First-principles data

formula	symmetry	method	result
orthorhombic ZrVMo	Imma	r2SCAN	reflectivity (450 nm) 61 %; reflectivity (550 nm) 64 %; reflectivity (633 nm) 64 %; reflectivity (650 nm) 64 %
monoclinic Ta2V3B2	C2/m	r2SCAN	density of states at the Fermi level 0.65 per eV per atom